{"compound": "AgK2AsSeS3", "space_group": "Cm", "method": "DFT (PBEsol)", "remark": "doubtful", "mean electron mass [m_e]": 0.33}
{"compound": "Zn5MgS4Se2", "space_group": "P3m1", "system": "at a pressure of 3 GPa", "method": "BLYP", "mean electron mass [m_e]": 0.17}
{"compound": "C7H8S", "space_group": "P2_1", "method": "rVV10", "mean electron mass [m_e]": 1.38}
{"compound": "CdPb2ZnO4", "space_group": "Imm2", "system": "at 5 GPa", "method": "DFT (PBEsol)", "mean electron mass [m_e]": 0.56}
{"compound": "FeRuP4", "space_group": "P2/m", "system": "ε_biax = -1% in the (001) plane", "method": "r2SCAN+rVV10", "mean electron mass [m_e]": 1.13}
{"compound": "CoCu3C6N6", "space_group": "P-31m", "method": "revTPSS", "mean electron mass [m_e]": 2.04}
{"compound": "TaReTe4", "space_group": "Pmmn", "method": "TM", "mean electron mass [m_e]": 0.95}
{"compound": "2H-MoTe2", "system": "ε_biax = -0.75% in the (11-20) plane", "method": "vdW-DF3-opt2", "remark": "doubtful", "mean electron mass [m_e]": 0.49}
{"compound": "ZrHfGe2O8", "space_group": "Pm", "method": "DFT (PBEsol)", "mean electron mass [m_e]": 0.74}
{"compound": "La2GeBr2", "space_group": "P-3m1", "method": "r2SCAN+D3(BJ)", "mean electron mass [m_e]": 0.38}
{"compound": "CClN", "space_group": "P4/nmm", "method": "OFR2", "mean electron mass [m_e]": 0.79}
{"compound": "CsHBr2", "space_group": "I4/mcm", "system": "+0.75% [110]/[001] shear strain", "method": "DFT (PBEsol)", "mean electron mass [m_e]": 0.35}
{"compound": "Al2GaInN4", "space_group": "C2/m", "method": "HSE06 hybrid DFT", "mean electron mass [m_e]": 0.33}
{"compound": "Sr2ZrPdO6", "space_group": "Fm-3m", "method": "DFT (PBEsol)", "remark": "doubtful", "mean electron mass [m_e]": 0.38}
{"compound": "C14H6Mn2O6", "space_group": "P-1", "method": "rVV10", "remark": "doubtful", "mean electron mass [m_e]": 6.24}
{"compound": "BiInS", "space_group": "C2/m", "method": "DFT-LDA", "mean electron mass [m_e]": 0.10}